formula, space group, system, theory, fraction of the Wulff shape covered by the predominant {hkl} family [%], Wulff shape flatness, elongation ratio of the Wulff shape, {001} Wulff area fraction [%]
HfGeTe, P4/nmm, face: (0 0 1), r2SCAN, 84, 11.83, 1, 84